Calculated properties

With r2SCAN+rVV10, we obtain for a ferroelectric Pca2_1 Hf₀.₅Zr₀.₅O₂(111) film sandwiched between Ru(0001) electrodes under short-circuit conditions (6 cation planes thick, ordered alloy, hcp Ru strained to fit the film, abrupt single-domain model, polarization counted from cubic fluorite, with 1/2 H added for each outermost cation at its top interface, polarized toward the top interface) (remark: not checked against measurements) a shift of the top interface's electron barrier from the stoichiometric interface's of -0.09 eV.